Computed values

When SrBiO2(NO3) in Cm is calculated with r2SCAN, the shear modulus is 22.9 GPa, the Young's modulus is 59.3 GPa, the Poisson ratio is 0.29, the density is 5.41 g/cm³, the hydrostatic bulk modulus is 46.8 GPa and the universal anisotropy index is 0.69. We ran r2SCAN on recoil-free γ-ray resonance absorption by tin-119 in Fe1 Hf1 Ru1 Sn1 in F-43m, #216 and found that its isomer shift against CaSnO3 or SnO2 (Sn) is 1.18 mm/s, its quadrupole splitting (Sn) is 0.01 mm/s, its field gradient Vzz (Sn) is -0.168 ×10²¹ V/m² and its field gradient's asymmetry (Sn) is 0.00. We ran r2SCAN on SrSi6 in Cmcm and found that its mean Bader basin volume (Sr) is 18.3 Å³ and its mean Bader basin volume (Si) is 19.4 Å³. When Cs2 I6 In1 Yb1 in Fm-3m, #225 is calculated with r2SCAN+rVV10, the field gradient's asymmetry (I) is 0.02, the quadrupole coupling size (I) is 405 MHz and the highest NQR line (I) is 122 MHz.